perovskite-type BaZrO₃ with 2 Bi and 1 vacancy, both on the Ba sublattice, per 8 formula units, stress-free P4mm structure, most stable ordering found, pseudocubic frame with a ≤ b ≤ c; PBEsol on r²SCAN+rVV10 geometries (remark: this method missed its lab check); a-axis high-frequency permittivity ε_∞ 4.97; bb component of the electronic dielectric tensor 4.97; high-frequency dielectric constant along c 4.98
periodically repeated stack of (100)-oriented TiO₂ and SnO₂ layers on a common anatase lattice, 2 and 2 cation planes in turn, stress-free, space group Pmna, the ideal anatase cell's axes; DFT (PBEsol) (remark: the same calculation in PBEsol on the r2SCAN+rVV10 structure missed its lab check); a-axis high-frequency permittivity ε_∞ 5.08; bb component of the electronic dielectric tensor 4.99; high-frequency dielectric constant along c 5.08
CaTiO₃-based perovskite alloy with 1 Sr on the Ca sublattice and 1 Hf on the Ti sublattice per 8 formula units, space group P1, single quasi-random configuration, relaxed stress-free cell, referred to pseudocubic axes a ≤ b ≤ c; DFT (PBEsol) (remark: the same calculation in PBEsol on the r2SCAN+rVV10 structure missed its lab check); a-axis high-frequency permittivity ε_∞ 5.91; bb component of the electronic dielectric tensor 5.82; high-frequency dielectric constant along c 5.84
rutile TiO2 with 2 Ga for Ti and 1 W for Ti in 16 formula units, lowest arrangement found, stress-free, space group Fmm2, the ideal rutile cell's axes a ≤ b; DFT (PBEsol) (remark: the same calculation in PBEsol on the r2SCAN+rVV10 structure missed its lab check); a-axis high-frequency permittivity ε_∞ 6.80; bb component of the electronic dielectric tensor 6.80; high-frequency dielectric constant along c 8.07